First-principles data

1. amorphous InZnO_x (In/Zn = 2/1), In atom (neighbours O at 2.07, 2.08, 2.11, 2.27 and 2.35 Å; nearest metal In at 2.94 Å; 2.29 Å from the defect) at an O vacancy (charge +1; the missing O was bonded to 4 In; nearest metals In at 2.0 Å, In at 2.3 Å, In at 2.4 Å, In at 2.8 Å and Zn at 3.7 Å): HSE06 on r2SCAN geometries (remark: not checked against measurements; a learned potential made the glass; the structure isn't a minimum in HSE06; it may ionize in a larger cell; this method's Ga and In couplings were 30 to 70% too small in two measured radicals; the isotropic part lacks core polarization; this form is never the stable one in HSE06) isotropic hyperfine constant A_iso of ¹¹⁵In 54.8 MHz, A_min(¹¹⁵In) (hyperfine principal value of smallest magnitude) 46.8 MHz, intermediate-magnitude principal value of the ¹¹⁵In hyperfine tensor 47.7 MHz, ¹¹⁵In hyperfine coupling tensor principal component (largest in magnitude) 70.0 MHz
2. the reaction HCOOH* + Cl* → HCOO* + HCl* on Mo(321): RPBE//rev-vdW-DF2 activation barrier from reactants adsorbed at infinite separation 1.64 eV
3. thermal ALD of Ru on Ru(0001) using RuH2(PF3)4 and CH3OH, doses: 10 Pa for 2 s then 100 Pa for 10 s, with 5 s purges: a mean-field microkinetic model on optB88-vdW//rev-vdW-DF2 (worse than guessing on published processes) (remark: this model missed its lab check; unlimited, CVD-like growth from an endless supply of gas, with solid C favoured) net Ru GPC at 100 °C 0.19 atoms/nm², net Ru GPC at 400 °C 0.46 atoms/nm²
4. diamond cubic Si (space group Fd-3m), Al on Si's site next to interstitial C, charge 0, spin 1/2, about C2v symmetry, nucleus: C with 2 Si at 1.82 Å and 1 Al at 1.88 Å, part of the defect and with the most spin: HSE06 hybrid DFT smallest-magnitude principal value of the ¹³C hyperfine tensor 5.26 MHz, ¹³C hyperfine principal value A2 (intermediate in magnitude) 6.86 MHz, ¹³C hyperfine principal value Azz (largest in magnitude) 158 MHz, core polarisation term of the ¹³C isotropic HFCC -60.1 MHz
5. HCO(ads) → CH(ads) + O(ads) on Al-terminated Al3Ti(110): rev-vdW-DF2 stretched C-O bond length in the TS geometry (bond breaking) 1.74 angstrom, modulus of the imaginary harmonic frequency of the transition structure on a rigid slab 339 cm⁻¹, net adsorbate charge at the transition state from Bader analysis -2.17 e, zero-point energy contribution to the forward activation barrier -0.03 eV
6. amorphous SiO2 with 4.1 OH per nm², band of the bend of CH bonded to two C and Hf (the 6th highest in wavenumber of 6 such; 3 modes per cell) at the reacting site after the step O-H* + O-Hf(C5H5)(NMe2)2* → (O)2Hf(C5H5)(NMe2)* + HNMe2 (earlier: HfCp(NMe2)3 binds at O-H and loses NMe2 as HNMe2), 1.5 nm² cell: r2SCAN+rVV10 (remark: such values missed their lab check in r2SCAN+rVV10; one small patch, and a learned potential made the glass; the product may have lower forms) harmonic vibrational frequency of the band's lowest mode 815 cm⁻¹, highest harmonic frequency in the band 842 cm⁻¹, harmonic infrared absorption frequency for surface-normal polarisation 828 cm⁻¹, IR frequency in the harmonic approximation, with the E-field along the surface 833 cm⁻¹
7. atomic Cl adsorbed on diamond(111), with one H on each top C atom, 1.14/nm² coverage: r2SCAN+rVV10 (remark: the gap nearly closes, so it's sensitive to the cell and method) surface deformation energy 0.02 eV, interaction energy between the deformed adsorbate and the deformed surface -1.23 eV, nonlocal dispersion contribution to the adsorption energy -0.10 eV, change in zero-point energy upon adsorption 0.01 eV, highest normal-mode wavenumber of the adsorbate in the harmonic approximation 113 cm⁻¹
8. O diffusion along the Σ7(321)[-111] STGB in fcc Rh: GGA-PBEsol (remark: the same calculation in r2SCAN missed its lab check) Em(O_i) along [-111] 0.64 eV, Em(O_i) along [1-45] 1.00 eV
9. monoclinic Hf0.5Zr0.5O2 (P21/c), Hf16Zr16O64 SQS supercell, one configuration, matched to the polar phase's (111) plane at +1% biaxial strain, own lowest-energy orientation: r2SCAN meta-GGA (remark: not checked against measurements) mean static dielectric constant at fixed strain 20.0, static relative permittivity perpendicular to the film plane, strain held fixed, long axis inclined about 55° and twofold axis about 55° to the normal, the normal within the obtuse monoclinic angle 21.3, ε∞ (mean) 4.88, lowest principal static κ at fixed strain 17.1, intermediate principal static dielectric constant (strain-clamped) 21.0, highest principal component of the static clamped-strain permittivity 22.0
10. P at the Mo(110)/β-Si3N4(0001) coincidence interface, area per solute 1.05 nm², supercell with 15:2 surface cells, rotation angle 19.5°, in-plane strains in Si3N4 of 3.6% and 1.5%: r2SCAN meta-GGA (remark: this method missed its lab check; an idealized interface, with no sites tried inside the Si3N4; the fracture surfaces are metastable) Rice-Wang strengthening energy per solute atom (positive = strengthening, negative = embrittling), solute remaining on the Mo surface -0.93 eV, change in ideal work of separation per area, solute remaining on the Mo surface -0.14 J m-2
11. am-InGaZnO4, Zn atom (bonded to 4 O; 2.56 Å from the defect) at interstitial H (charge +1; as a hydroxyl; nearest metals Zn at 2.3 Å, Zn at 2.6 Å, Zn at 2.6 Å, Zn at 2.7 Å and Ga at 2.8 Å): r2SCAN meta-GGA (remark: such values missed their lab check; a learned potential made the glass) ⁶⁷Zn quadrupolar coupling constant C_Q 26.9 MHz, electric field gradient asymmetry parameter 0.19
12. CH3C(CH3)NCHC(ads) → CH3C(CH2)NCHC(ads) + H(ads) on Si-terminated CoSi2(111): RPBE//rev-vdW-DF2 (remark: not checked against measurements) reaction energy E_rxn, non-interacting separate adsorbates 0.56 eV